DFT results

r2SCAN meta-GGA gives TmIrSn [No. 189] (remark: 4f moments left out) a magnetic moment per atom of 0.0 μB/atom.